Computed values

GaN, Fe replacing Ga adjacent to S replacing N, charge +1, spin 5/2, about C3v symmetry, nucleus: Ga with 4 N at 1.94 to 1.98 Å, 4.77 Å from the atom with the most spin / r²SCAN on HSE06 geometries (remark: the isotropic part lacks core polarization; in a test radical the isotropic part was over 25% off the all-electron value) / Fermi contact term for ⁶⁹Ga 4.37 MHz / ⁶⁹Ga anisotropic hyperfine parameter b (A∥ = a + 2b) 0.70 MHz
β-Ga2O3 in C2/m, S on O's site next to a vacancy of Ga, charge 0, spin 1/2, on the Ga site with 4 O at a mean 1.84 Å and the O site with 3 Ga at a mean 1.87 Å, about C1 symmetry, nucleus: Ga with 6 O at 1.95 to 2.13 Å, 3.43 Å from the atom with the most spin / HSE06 (remark: a lower, rearranged state exists; the isotropic part lacks core polarization) / Fermi contact term for ⁶⁹Ga -27.5 MHz / ⁶⁹Ga anisotropic hyperfine parameter b (A∥ = a + 2b) 0.20 MHz